We ran HSE on Sn on Hf's site in monoclinic HfO2 [P21/c] (in its lowest form at each charge) (remark: not checked against measurements) and found that its ΔE^f (q = 0, hydrostatic, ΔV/V_0 = -1.5%) is 1 meV, its ΔE^f (q = 0, hydrostatic, ΔV/V_0 = +1.5%) is -4 meV, its change in defect formation energy at -2% biaxial strain in the (001) plane for charge state 0 is -81 meV, its change in defect formation energy at +2% biaxial strain in the (001) plane for charge state 0 is 48 meV, its formation energy change ΔE_form of the defect in charge state 0 (uniaxial stress ∥ [100], -1% strain) is -2 meV and its formation energy change ΔE_form of the defect in charge state 0 (uniaxial stress ∥ [100], +1% strain) is 2 meV.

We ran HSE on a pair made of Zn on a lattice site and the O interstitial (Zn(Si)–Oᵢ) in diamond cubic elemental silicon (most stable geometry for each charge state) (remark: the pair may not be bound) and found that its change in charged-state formation energy at E_F = VBM, q = -2, hydrostatic ΔV/V = -1.5% is 119 meV, its change in charged-state formation energy at E_F = VBM, q = -2, hydrostatic ΔV/V = +1.5% is -122 meV, its E_form(ε = -1%) − E_form(ε = 0), uniaxial σ ∥ [110], q = -2, E_F = E_V, lowest-energy orientation is -150 meV and its E_form(ε = +1%) − E_form(ε = 0), uniaxial σ ∥ [110], q = -2, E_F = E_V, lowest-energy orientation is -178 meV.